DFT results

hexagonal La2O3 in P-3m1 (-1% biaxial strain in the (0001) plane) was studied in DFT (PBE), where its one-third of the trace of the high-frequency dielectric tensor equals 4.781. Experiment gives unstrained La2O3 (P-3m1) an electronic permittivity of 4 (refractive index squared).
Within DFT-LDA, cubic F2Hg in Fm-3m, cubic (remark: doubtful) is found to have a one-third of the trace of the high-frequency dielectric tensor of 3.955 and a static refractive index n(0) averaged over directions of 1.989.
Within AM05, hexagonal Br2ITl3 in P-6m2, hexagonal (+1% uniaxial strain along [0001], other dimensions held) is found to have a one-third of the trace of the high-frequency dielectric tensor of 5.414 and a static refractive index n(0) averaged over directions of 2.327.
trigonal AlBN2 in P3m1, trigonal (-1.2% biaxial strain in the (0001) plane) was studied in PW91, where its one-third of the trace of the high-frequency dielectric tensor equals 4.885.
zinc blende GaP in F-43m, cubic was studied in DFT-LDA, where its one-third of the trace of the high-frequency dielectric tensor equals 10.65, its static refractive index n(0) averaged over directions equals 3.264 and its refractive index difference n_e − n_o equals 0.000. When GaP (F-43m) is measured, the electronic permittivity is 9.07 and the refractive index is 3.45 (zincblende, 298 K).
Within DFT (PBEsol), InAlN2 in I-42d (+1.2% biaxial strain in the (001) plane) (remark: doubtful) is found to have a one-third of the trace of the high-frequency dielectric tensor of 6.243 and a static refractive index n(0) averaged over directions of 2.499.
vacancy-ordered double perovskite K2PtBr6 in Fm-3m was studied in DFT-LDA (remark: doubtful), where its one-third of the trace of the high-frequency dielectric tensor equals 4.087 and its static refractive index n(0) averaged over directions equals 2.022.
tetragonal ordered AgCl0.5I0.5 in P4mm, tetragonal was studied in PBE+D3(BJ), where its one-third of the trace of the high-frequency dielectric tensor equals 5.775 and its static refractive index n(0) averaged over directions equals 2.403.